Computed values

Compound & Space group & System & Theory & Remark & Result \\
\hline
MgTe3 & P-421m & - & DFT (PBE) & - & directionally averaged hole effective mass (harmonic mean) 0.358 mₑ; modulus of rigidity (Hill average) 8.10 GPa; Young's modulus (Voigt–Reuss–Hill average) 20.70 GPa; elastic constant C11 57.60 GPa; elastic constant C12 27.06 GPa \\
Au3Rb3Sb2 & R-3m & -2.25% uniaxial strain along [0001] & PBEsol+D3(BJ) & doubtful & directionally averaged hole effective mass (harmonic mean) 0.343 mₑ \\
TiSi3C4 & P3m1 & - & GFN1-xTB (tight binding) & - & directionally averaged hole effective mass (harmonic mean) 1.250 mₑ; modulus of rigidity (Hill average) 91.20 GPa; Young's modulus (Voigt–Reuss–Hill average) 235.7 GPa; elastic constant C11 358.9 GPa; elastic constant C12 130.8 GPa \\
TaLi5Se5 & C2/m & - & DFT (PBE) & doubtful & directionally averaged hole effective mass (harmonic mean) 0.714 mₑ \\
In3Al2P5 & R3m & +2.4% biaxial strain in the (0001) plane, other dimensions held & DFT (PBE) & - & directionally averaged hole effective mass (harmonic mean) 0.189 mₑ; E_strain 13.41 meV atom⁻¹; ⟨σ∥⟩ (tension positive) 3.552 GPa \\
HfGeO4 & P-4m2 & - & DFT (PBEsol) & doubtful & directionally averaged hole effective mass (harmonic mean) 1.544 mₑ \\
Cu3In2AlO6 & P-3m1 & - & DFT (PBE) & doubtful & directionally averaged hole effective mass (harmonic mean) 1.208 mₑ \\
Al2PAs & P3m1 & - & DFT (PBE) & - & directionally averaged hole effective mass (harmonic mean) 0.378 mₑ \\
CdSiCS & P3m1 & - & DFT (r2SCAN) & - & directionally averaged hole effective mass (harmonic mean) 0.479 mₑ \\
HfMnO3 & R-3 & - & PBE+U & doubtful & directionally averaged hole effective mass (harmonic mean) 2.689 mₑ \\
HfGe3Si2N8 & Pm & - & DFT (LDA) & doubtful & directionally averaged hole effective mass (harmonic mean) 1.561 mₑ \\
cubic SrTiO3 & Pm-3m & - & revPBE & doubtful & directionally averaged hole effective mass (harmonic mean) 1.220 mₑ \\
Zn2Cd4S5Te & P3m1 & - & r2SCAN+D3(BJ) & - & directionally averaged hole effective mass (harmonic mean) 0.319 mₑ; modulus of rigidity (Hill average) 19.56 GPa; Young's modulus (Voigt–Reuss–Hill average) 53.14 GPa; elastic constant C11 93.86 GPa; elastic constant C12 47.72 GPa \\
AlIn2As3 & Pm & +1.2% uniaxial strain along [100] & DFT (r2SCAN) & - & directionally averaged hole effective mass (harmonic mean) 0.119 mₑ; E_strain 1.040 meV atom⁻¹; σ (uniaxial, tension positive) 1.067 GPa \\
Cd3S2Se & Cm & - & PW91 & - & directionally averaged hole effective mass (harmonic mean) 0.272 mₑ \\
TiZrHf2O8 & Pmm2 & +1% biaxial strain in the (001) plane & DFT (PBE) & - & directionally averaged hole effective mass (harmonic mean) 2.721 mₑ; E_strain 1.168 meV atom⁻¹; ⟨σ∥⟩ (tension positive) 0.981 GPa \\